r2SCAN+rVV10 run on C12H14N8S2 (C2/c, #15) finished: energy offset between the first and second valence bands = 0.00 eV